Calculated properties

According to binary-encounter-Bethe (BEB) theory on Hartree-Fock orbitals with an ωB97M-V threshold, gaseous RuCl(OH) (name: chloro(hydroxo)ruthenium) (remark: not checked against measurements) has a total electron-impact ionization cross section at 10 eV of 0.00357 Å².

At the binary-encounter-Bethe (BEB) theory on G0W0 levels//ωB97X-D3(BJ) level, gaseous NEtMe2 (name: ethyldimethylamine) (remark: not checked against measurements) shows a total electron-impact ionization cross section at 10 eV of 0.216 Å², a total electron-impact ionization cross section at 12 eV of 0.525 Å², a total electron-impact ionization cross section at 15 eV of 1.73 Å², a total electron-impact ionization cross section at 20 eV of 4.93 Å², a total electron-impact ionization cross section at 30 eV of 9.76 Å² and a total electron-impact ionization cross section at 50 eV of 13.7 Å².

At the binary-encounter-Bethe (BEB) theory on G0W0 levels//ωB97X-D3(BJ) level, gaseous Ge(OMe)3 (name: trimethoxogermanium) (remark: not checked against measurements) shows a total electron-impact ionization cross section at 10 eV of 0.113 Å², a total electron-impact ionization cross section at 12 eV of 0.610 Å², a total electron-impact ionization cross section at 15 eV of 2.12 Å², a total electron-impact ionization cross section at 20 eV of 5.81 Å², a total electron-impact ionization cross section at 30 eV of 11.4 Å² and a total electron-impact ionization cross section at 50 eV of 16.4 Å².

According to binary-encounter-Bethe (BEB) theory on G0W0 levels//ωB97X-D3(BJ), gaseous AgMe (name: methylsilver) (remark: not checked against measurements) has a total electron-impact ionization cross section at 10 eV of 0.352 Å², a total electron-impact ionization cross section at 12 eV of 0.782 Å², a total electron-impact ionization cross section at 15 eV of 2.11 Å², a total electron-impact ionization cross section at 20 eV of 4.26 Å², a total electron-impact ionization cross section at 30 eV of 7.05 Å² and a total electron-impact ionization cross section at 50 eV of 9.21 Å².

According to binary-encounter-Bethe (BEB) theory on G0W0 levels//ωB97X-D3(BJ), gaseous CoH(CO) (name: carbonylhydridocobalt) (remark: not checked against measurements) has a total electron-impact ionization cross section at 10 eV of 0.151 Å², a total electron-impact ionization cross section at 12 eV of 0.725 Å², a total electron-impact ionization cross section at 15 eV of 1.58 Å², a total electron-impact ionization cross section at 20 eV of 2.94 Å², a total electron-impact ionization cross section at 30 eV of 5.06 Å² and a total electron-impact ionization cross section at 50 eV of 6.94 Å².

At the binary-encounter-Bethe (BEB) theory on G0W0 levels//ωB97X-D3(BJ) level, gaseous Sb(vinyl) (name: vinylantimony) (remark: not checked against measurements) shows a total electron-impact ionization cross section at 10 eV of 0.632 Å², a total electron-impact ionization cross section at 12 eV of 1.69 Å², a total electron-impact ionization cross section at 15 eV of 3.28 Å², a total electron-impact ionization cross section at 20 eV of 5.70 Å², a total electron-impact ionization cross section at 30 eV of 8.68 Å² and a total electron-impact ionization cross section at 50 eV of 10.4 Å².

At the binary-encounter-Bethe (BEB) theory on G0W0 levels//ωB97X-D3(BJ) level, gaseous AlCpCl2 (name: dichloro(cyclopentadienyl)aluminium) (remark: not checked against measurements) shows a total electron-impact ionization cross section at 10 eV of 0.0578 Å², a total electron-impact ionization cross section at 12 eV of 0.829 Å², a total electron-impact ionization cross section at 15 eV of 3.38 Å², a total electron-impact ionization cross section at 20 eV of 8.23 Å², a total electron-impact ionization cross section at 30 eV of 15.0 Å² and a total electron-impact ionization cross section at 50 eV of 20.2 Å².

At the binary-encounter-Bethe (BEB) theory on G0W0 levels//ωB97X-D3(BJ) level, gaseous SiCl(NH2) (name: amidochlorosilicon) (remark: not checked against measurements) shows a total electron-impact ionization cross section at 10 eV of 0.0744 Å², a total electron-impact ionization cross section at 12 eV of 0.573 Å², a total electron-impact ionization cross section at 15 eV of 2.01 Å², a total electron-impact ionization cross section at 20 eV of 4.30 Å², a total electron-impact ionization cross section at 30 eV of 7.30 Å² and a total electron-impact ionization cross section at 50 eV of 9.47 Å².

At the binary-encounter-Bethe (BEB) theory on Hartree-Fock orbitals with an ωB97M-V threshold level, gaseous AsOI (name: iodooxoarsenic) (remark: not checked against measurements) shows a total electron-impact ionization cross section at 10 eV of 0.0110 Å².

At the binary-encounter-Bethe (BEB) theory on G0W0 levels//ωB97X-D3(BJ) level, gaseous SnF(NH2)2 (name: diamidofluorotin) (remark: not checked against measurements) shows a total electron-impact ionization cross section at 10 eV of 0.139 Å², a total electron-impact ionization cross section at 12 eV of 0.615 Å², a total electron-impact ionization cross section at 15 eV of 1.69 Å², a total electron-impact ionization cross section at 20 eV of 3.92 Å², a total electron-impact ionization cross section at 30 eV of 7.12 Å² and a total electron-impact ionization cross section at 50 eV of 9.87 Å².

According to binary-encounter-Bethe (BEB) theory on G0W0 levels//ωB97X-D3(BJ), gaseous Cr(CO)4(PF3) (name: tetracarbonyl(trifluorophosphine)chromium) (remark: not checked against measurements) has a total electron-impact ionization cross section at 10 eV of 0.507 Å², a total electron-impact ionization cross section at 12 eV of 1.07 Å², a total electron-impact ionization cross section at 15 eV of 1.99 Å², a total electron-impact ionization cross section at 20 eV of 5.29 Å², a total electron-impact ionization cross section at 30 eV of 12.0 Å² and a total electron-impact ionization cross section at 50 eV of 18.7 Å².

At the binary-encounter-Bethe (BEB) theory on G0W0 levels//ωB97X-D3(BJ) level, gaseous As(vinyl) (name: vinylarsenic) (remark: not checked against measurements) shows a total electron-impact ionization cross section at 10 eV of 0.357 Å², a total electron-impact ionization cross section at 12 eV of 1.12 Å², a total electron-impact ionization cross section at 15 eV of 2.51 Å², a total electron-impact ionization cross section at 20 eV of 4.66 Å², a total electron-impact ionization cross section at 30 eV of 7.53 Å² and a total electron-impact ionization cross section at 50 eV of 9.40 Å².

At the binary-encounter-Bethe (BEB) theory on G0W0 levels//ωB97X-D3(BJ) level, gaseous NHBr2 (name: dibromoamine) (remark: not checked against measurements) shows a total electron-impact ionization cross section at 10 eV of 0.00557 Å², a total electron-impact ionization cross section at 12 eV of 0.577 Å², a total electron-impact ionization cross section at 15 eV of 2.17 Å², a total electron-impact ionization cross section at 20 eV of 4.77 Å², a total electron-impact ionization cross section at 30 eV of 8.03 Å² and a total electron-impact ionization cross section at 50 eV of 10.4 Å².

According to binary-encounter-Bethe (BEB) theory on G0W0 levels//ωB97X-D3(BJ), gaseous Ru(C2Me2)(CO)3 (name: (2-butyne)tricarbonylruthenium) (remark: not checked against measurements) has a total electron-impact ionization cross section at 10 eV of 0.559 Å², a total electron-impact ionization cross section at 12 eV of 1.81 Å², a total electron-impact ionization cross section at 15 eV of 3.77 Å², a total electron-impact ionization cross section at 20 eV of 8.96 Å², a total electron-impact ionization cross section at 30 eV of 16.9 Å² and a total electron-impact ionization cross section at 50 eV of 23.6 Å².

At the binary-encounter-Bethe (BEB) theory on G0W0 levels//ωB97X-D3(BJ) level, gaseous ZrHCl2 (name: dichlorohydridozirconium) (remark: not checked against measurements) shows a total electron-impact ionization cross section at 10 eV of 0.221 Å², a total electron-impact ionization cross section at 12 eV of 0.565 Å², a total electron-impact ionization cross section at 15 eV of 2.47 Å², a total electron-impact ionization cross section at 20 eV of 5.60 Å², a total electron-impact ionization cross section at 30 eV of 9.27 Å² and a total electron-impact ionization cross section at 50 eV of 11.8 Å².

At the binary-encounter-Bethe (BEB) theory on Hartree-Fock orbitals with an ωB97M-V threshold level, gaseous Pd(NH2)(hfac) (name: amido(hexafluoroacetylacetonato)palladium) (remark: not checked against measurements) shows a total electron-impact ionization cross section at 10 eV of 0.0886 Å², a total electron-impact ionization cross section at 12 eV of 0.474 Å², a total electron-impact ionization cross section at 15 eV of 1.42 Å², a total electron-impact ionization cross section at 20 eV of 3.99 Å², a total electron-impact ionization cross section at 30 eV of 10.3 Å² and a total electron-impact ionization cross section at 50 eV of 17.6 Å².

According to binary-encounter-Bethe (BEB) theory on G0W0 levels//ωB97X-D3(BJ), gaseous pyrrolidine (remark: not checked against measurements) has a total electron-impact ionization cross section at 10 eV of 0.110 Å², a total electron-impact ionization cross section at 12 eV of 0.390 Å², a total electron-impact ionization cross section at 15 eV of 1.74 Å², a total electron-impact ionization cross section at 20 eV of 4.67 Å², a total electron-impact ionization cross section at 30 eV of 9.16 Å² and a total electron-impact ionization cross section at 50 eV of 12.9 Å².